First-principles data

| crystal | space group | case | method | remark | result |
|---|---|---|---|---|---|
| MgZnBiSbN4 | Pc | +2% biaxial strain in the (001) plane | mTASK | - | optical transition energy (median) 5.825 eV |
| Au2CdSiS3Te | Cm | - | HSE06 hybrid DFT | - | electron effective mass 0.34 m_0 |
| Mn2N | P63/mmc | - | DFT-LDA | - | mean density of states in a window of roughly ±0.2 eV centred on EF 0.854 states/eV per atom |
| AuTaBr₆ | R3̄ | at 2 GPa | RS-DDH | - | calculated energy gap 1.47 eV |
| TiMoReS₆ | P3m1 | at 4 GPa | rVV10 | - | magnetic moment 0.07 μB per atom |
| TiRe2S4Se2 | P3m1 | - | optB88-vdW | - | mean density of states in a window of roughly ±0.2 eV centred on EF 0.598 states/eV per atom |
| TaNb₂VN₄ | Pmm2 | - | r2SCAN meta-GGA | - | longest V bond length in the first coordination shell 2.168 Å |
| MnFe11Ir4 | Pm-3m | - | r2SCAN meta-GGA | - | a-axis lattice constant 5.903 Å; density 11.61 g/cm³; average nearest-neighbor distance 2.543 Å; minimum first-shell coordination distance d_min of Ir 2.529 Å; longest Ir bond length in the first coordination shell 2.565 Å |
| Ga₅P₂BiSb₂ | R3m | - | SevenNet-0 (machine-learned potential) | without LO-TO splitting | highest phonon wavenumber at q = 0 (without LO–TO splitting) 339 cm-1 |
| TaPt₂Se₃Te₃ | P3m1 | using the VPt₂Se₃Te₃ cell parameters | HSE06+D3(BJ) | - | mean density of states in a window of roughly ±0.2 eV centred on EF 0.277 states/eV per atom |
| WAu₃ | Pmmn | uniaxial strain ε = +0.75% along [010] | OFR2 | - | calculated energy gap 0.00 eV |
| Co₄AgNiAl₂ | Cmmm | - | MACE-MPA-0 (machine-learned potential) | without LO-TO splitting | highest phonon wavenumber at q = 0 (without LO–TO splitting) 333 cm-1 |